1. potassium gold carbide (KAuC2) [P4/mmm], (1 1 0) slab, 6.0 Å thick film: BEEF-vdW surface formation energy 0.20 J m-2
2. Mg-La-Au-In compound Mg3La3AuIn2 [P-62m], (10-10) slab, 13.3 Å thick film: DFT (PBEsol) surface formation energy 1.09 J m-2
3. LaPtSbO6 [P312], (11-20) surface, 5.3 Å film: vdW-DF2 (remark: doubtful: it includes the strain energy of another functional's geometry) surface formation energy 1.33 J m-2
4. Mg-La-Cu compound MgLaCu [P-62m], (10-10) slab, 6.6 Å thick film: HSE06 hybrid DFT (remark: doubtful: it includes the strain energy of another functional's geometry) surface formation energy 1.00 J m-2
5. Ag-Ga-Al compound Ag3GaAl2 [Pmmn], (0 1 0) slab, 8.7 Å thick film: PET-OMAD-S (machine-learned potential) surface formation energy 1.09 J m-2
6. BrSbSr2 (0 0 1) surface [I41/amd], 10.0 Å thick film: PET-OMAD-S (machine-learned potential) surface formation energy 0.31 J m-2
7. Ag-Cu compound AgCu6 [Immm], (0 1 0) slab, 3.5 Å thick film: vdW-DF-cx (remark: doubtful: it includes the strain energy of another functional's geometry) surface formation energy 2.07 J m-2
8. FeCoNi2 [P-3m1], (10-10) surface, 4.3 Å film: MEAM (force field) surface formation energy 1.84 J m-2
9. AsGa5N2P2 (1 0 0) surface [Imm2], 3.6 Å thick film: HSE06 hybrid DFT surface formation energy 0.56 J m-2
10. Pt-In compound Pt4In [I4/m], (1 0 0) slab, 6.3 Å thick film: mBEEF (remark: doubtful: it includes the strain energy of another functional's geometry) surface formation energy 1.50 J m-2
11. Pd-Ag-Zn compound Pd5AgZn4 [P4/mmm], (1 1 0) slab, 8.2 Å thick film: MACE-MPA-0 (machine-learned potential) surface formation energy 1.21 J m-2
12. Ba-Ca-Zn compound BaCaZn [C2/m], (0 1 0) slab, 4.4 Å thick film: DFT (PBEsol) surface formation energy 0.51 J m-2
13. titanium germanide (Ti3Ge2) [P4/mbm], (1 0 0) slab, 13.5 Å thick film: optB86b-vdW (remark: doubtful: it includes the strain energy of another functional's geometry) surface formation energy 2.49 J m-2
14. cesium thallium antimonide (Cs2TlSb) [P21/m], (0 1 0) slab, 4.7 Å thick film: DFT-LDA (remark: doubtful: it includes the strain energy of another functional's geometry) surface formation energy 0.24 J m-2
15. Co-Ag-Cu compound Co2AgCu [R3m], (11-20) slab, 7.8 Å thick film: r2SCAN meta-GGA surface formation energy 1.48 J m-2
16. Ir-Co compound Ir3Co [Imm2], (1 0 0) slab, 5.4 Å thick film: r2SCAN meta-GGA (remark: doubtful: it includes the strain energy of another functional's geometry) surface formation energy 3.07 J m-2
17. BaRhPtIn2 [P4/nmm], (100) surface, 7.0 Å film: r2SCAN+SOC (remark: doubtful: it includes the strain energy of another functional's geometry) surface formation energy 0.90 J m-2
18. Mg-La-Pd compound Mg2LaPd [Cmcm], (1 1 0) slab, 11.9 Å thick film: PET-MAD-S 1.6 (machine-learned potential) surface formation energy 1.05 J m-2
19. thulium iron silicide (TmFe4Si2) [P42/mnm], (1 0 0) slab, 3.5 Å thick film: DFT (PBEsol) surface formation energy 2.45 J m-2
20. CCuNb2 MAX phase (11-20) surface, 6.2 Å thick film: r2SCAN+SOC (remark: doubtful: it includes the strain energy of another functional's geometry) surface formation energy 2.25 J m-2
21. Cd4HgSSe4 [Imm2], (100) surface, 6.4 Å film: r2SCAN meta-GGA surface formation energy 0.37 J m-2
22. Co-Pd-Ni compound CoPdNi5 [R3m], (11-20) slab, 3.8 Å thick film: PET-OMat-S (machine-learned potential) surface formation energy 2.12 J m-2
23. Y-Zn-Ga compound YZn2Ga2 [P4/nmm], (1 0 0) slab, 4.1 Å thick film: DFT (PBEsol) surface formation energy 1.21 J m-2
24. Pt-Pd compound PtPd [P-6m2], (11-20) slab, 6.8 Å thick film: PET-OMAD-S (machine-learned potential) surface formation energy 1.93 J m-2
25. V-Pt-Au compound V4Pt5Au [P4/mmm], (1 1 0) slab, 3.8 Å thick film: DFT (PBEsol) surface formation energy 2.55 J m-2
26. Ba2PSb2Sc2 (1 0 0) surface [I4/mmm], 7.4 Å thick film: DFT (PBEsol) surface formation energy 0.75 J m-2
27. AsGa2In2N3 (11-20) surface [R3m], 7.1 Å thick film: r2SCAN+D3(BJ)-ATM (remark: doubtful: it includes the strain energy of another functional's geometry) surface formation energy 0.96 J m-2
28. Y2Ir3Ga [P63/mmc], (10-10) surface, 4.7 Å film: PET-MAD-S 1.6 (machine-learned potential) surface formation energy 1.98 J m-2
29. strontium nickel copper silicide (SrNiCuSi) [R3m], (11-20) slab, 8.1 Å thick film: r2SCAN meta-GGA surface formation energy 1.20 J m-2
30. cesium iron fluoride (Cs2FeF6) [P-3m1], (11-20) slab, 12.2 Å thick film: r2SCAN meta-GGA surface formation energy 0.20 J m-2
31. iridium indium selenide (Ir4InSe8) [F-43m], (0 0 1) slab, 15.9 Å thick film: HSE06 hybrid DFT (remark: doubtful: it includes the strain energy of another functional's geometry) surface formation energy 0.43 J m-2
32. lanthanum rhodium germanide (LaRhGe) [C2/m], (0 0 1) slab, 5.2 Å thick film: HSE06 hybrid DFT (remark: doubtful: it includes the strain energy of another functional's geometry) surface formation energy 0.80 J m-2